Computed values

Formula  Space group  System  Method  Remark  Result
CoCu  P63/mmc  (10-10) surface, 8.5 Å film  DFT-PBEsol  -  E_surf 2.07 J/m2
YSc₂N₃(1 1 0) surface  I4/mmm, tetragonal  6.9 Å thick layer  DFT-PBEsol  doubtful: the gap is so narrow that the bands may be crossed or inverted  calculated minimum vertical band gap 0.048 eV
TlInP₂(112̄0) surface  R3m, rhombohedral  8.5 Å thick layer  DFT-PBE  -  mean nearest-neighbor separation 2.575 Å; distance between the top and bottom atomic planes of the slab 7.024 Å; minimum distance between any two atoms 2.546 Å
SrPbSiGeO6  Pmmm  -  DFT-PBEsol  -  electron effective mass 0.22 m_0
cubic zinc(II) sulfide(1 1 0) surface  -  5.7 Å thick layer  DFT-PBEsol  -  E_surf 0.57 J/m2
zirconium oxide (ZrO₂)  -  thin film exposing the (001) face, approx. thickness 8 Å, Sn instead of the outermost Zr  DFT-PBEsol  -  ionization potential (IP) 6.16 eV
SnPt₂Se₆  R3̄, rhombohedral  neutral Se_{Sn}, supercell size: 36 atoms  PBE+D3(BJ)  -  mean radial shift ⟨Δr⟩ of the defect's first neighbours (negative if inward) -0.043 Å; max. displacement of host atoms 0.048 Å
Ga₃Te₄  Fd3̄m, cubic  -  PET-MAD-S 1.6 (machine-learned potential)  -  G_H 13.26 GPa; E_Hill 36.29 GPa; stiffness matrix element C11 52.35 GPa; stiffness matrix element C12 42.65 GPa; stiffness matrix element C44 25.28 GPa; ν_H 0.368
Sr₃LaSi₈  C222, orthorhombic  -  DFT (LDA)  -  formation energy -0.53 eV/atom
Ca2ScRuO6  R-3  -  DFT-PBE  -  net magnetization 0.30 Bohr magnetons per atom
tin(II) oxide (SnO)  Pnma, orthorhombic  2D sheet, 1 ML  rVV10  -  mean nearest-neighbor separation 2.163 Å; geometric thickness (center to center of the outermost atoms) 2.695 Å; a-axis length 3.427 Å; lattice parameter b 3.886 Å
Pt2Ni2GeSi3  Pm  neutral Si vacancy (next to 4 Ni, 2 Pt and 2 Si), 32-atom cell, from the pure elements  PW91  doubtful: it includes the strain energy of another functional's geometry  defect formation energy 1.13 eV